{"formula": "c-silicon", "case": "nearest-neighbor In_Si–Sn_Si pair, total spin moment of 1 μB in the 0 charge state and 0 μB in the -1 charge state", "xc": "DD-r2SCAN", "remark": "the pair isn't bound at some charges", "mass-weighted displacement ΔQ between charge states 0 and -1 [amu^½ Å]": 1.42, "largest atomic displacement between the 0 and -1 charge states [Å]": 0.07}
{"formula": "orthorhombic zirconium disilicide (ZrSi2)", "sg": "Cmcm", "case": "P_i defect, preferred site, P chemical potential from P2(g)", "xc": "RPBE on rescaled r2SCAN geometries", "remark": "not checked against measurements", "solution energy without ZPE correction [eV]": 2.23, "solution energy E_sol with r²SCAN ZPE [eV]": 2.26}